Computed values

Q: What does GGA-PBEsol give for rock salt CaTe [Fm-3m] (remark: without LO-TO splitting)?
A: The maximum zone-center phonon frequency (no LO-TO splitting) is 162 cm⁻¹.

Q: What does RPBE give for MoTaCS [P3m1] (remark: doubtful: it includes the strain energy of another functional's geometry)?
A: The ΔH_f is -0.31 eV per atom.